* gallium monoarsenide, substitutional Se on the As site neighboring a vacant As site (Se_As–Va_As), total spin moment of 1 μB in the +1 charge state and 0 μB in the 0 charge state: HSE06 (remark: one charge is never the lowest (negative U); one vibration describes it poorly; from an extrapolated curve; such barriers missed their lab check, and real ones can be far lower) hole capture barrier from Marcus theory (initial charge state 0) 0.00 eV
* monoclinic HfO2 [P21/c], Ti on Hf's site next to interstitial H, net spin 0 μB at charge -1 and 1 μB at charge -2, in a metastable form at charge -2: r2SCAN (remark: one charge is never the lowest (negative U); the pair isn't bound at some charges; the host also self-traps holes; from an extrapolated curve; such barriers missed their lab check, and real ones can be far lower) hole capture barrier from Marcus theory (initial charge state -2) 2.14 eV